Simulation summary

We ran DFT (PBEsol) on trimanganese silicide (Mn3Si) (Pm-3n) (at 8 GPa) and found that its net moment is 0.35 μB per atom.
When nickel oxide (NiO) (Fm-3m) is calculated with rev-vdW-DF2 (remark: doubtful), the net moment is 0.74 μB per atom.